First-principles data

| compound | case | theory | remark | ¹⁷O quadrupole coupling constant (C_Q) [MHz] |
|---|---|---|---|---|
| melt-quenched amorphous InGaZnO$_{4}$ (quench rate 3 K/ps) | O atom (bonded to 2 In, 1 Ga and 1 Zn at 1.85 to 2.19 Å), quenched structure 8, no defects | HSE06 on r2SCAN geometries | such values missed their lab check; a learned potential made the glass | 2.34 |